{"compound": "trigonal Co3Ag3Cu3InPd2", "space_group": "P3m1, trigonal", "method": "MACE-MPA-0 (machine-learned potential)", "arithmetic mean of the Voigt and Reuss shear moduli [GPa]": 31.33, "aggregate Young's modulus Y (VRH) [GPa]": 84.84, "single-crystal elastic constant C11 [GPa]": 145.8, "single-crystal elastic constant C12 [GPa]": 79.12, "single-crystal elastic constant C13 [GPa]": 66.33, "single-crystal elastic constant C33 [GPa]": 155.8}
{"compound": "hexagonal ZrWN2", "space_group": "P-6, hexagonal", "method": "PET-MAD-S 1.6 (machine-learned potential)", "arithmetic mean of the Voigt and Reuss shear moduli [GPa]": 151.1, "aggregate Young's modulus Y (VRH) [GPa]": 384.7, "single-crystal elastic constant C11 [GPa]": 448.6, "single-crystal elastic constant C12 [GPa]": 203.1, "single-crystal elastic constant C13 [GPa]": 171.4, "single-crystal elastic constant C33 [GPa]": 558.4}